Calculated properties

TiSiC2 [#160] (under 4.5 GPa pressure) was studied in r2SCAN, where its theoretical minimum direct energy gap equals 1.655 eV.
CaMg3H4N4 [#3] was studied in PBEsol, where its lowest Γ-point phonon frequency excluding acoustic modes (imaginary reported as negative) equals 177.6 cm^-1.
Within PBEsol, intermetallic Mg3In2 [#164] is found to have a lowest Γ-point phonon frequency excluding acoustic modes (imaginary reported as negative) of 59.16 cm^-1.
Within PBEsol, CaCuGeH [#129] is found to have a cell volume per atom of 15 Å³/atom.